Task: estimate the PBEsol result for the (11-20) facet of MnCoS2 (R-3m) (6.8 Å film) (remark: doubtful).
Answer: γ_surf 0.56 J/m2

Q: What does HSE06 give for a sheet of GaScO3 (P3m1) (1 layer)?
A: The theoretical smallest valence-to-conduction band gap at the same k-point is 2.823 eV.

Q: What does PBE give for Pb3Cd2Te5 (C2/m) (remark: without LO-TO splitting)?
A: The highest optical phonon frequency at Γ is 105 cm-1.

Q: What does LDA give for the (100) facet of YNi2Ge2 (I4/mmm) (6.1 Å film) (remark: doubtful: it includes the strain energy of another functional's geometry)?
A: The γ_surf is 1.98 J/m2.